Computed values

rev-vdW-DF2//r2SCAN+rVV10 predicts that the etch step (*O)3SiF + HCl(g) + H2O(g) → (*O)2SiClF + *OH + H2O(g) (HCl breaking the Si-O back bond, with H2O as the proton's relay) on α-cristobalite SiO2(101) with 4.9 single silanols per nm² (1.63 nm² cell) (remark: r2SCAN+rVV10 missed its lab check on barriers; a better way to the gas may need less; a lower adsorbed state, with the proton already passed, may exist) has an overall barrier (largest rise from any state to a later one, desorption included) of 1.90 eV.